We ran LDA on LuYTa2O8 in C2 and found that its mh* (harmonic average over directions) is 1.789 mₑ.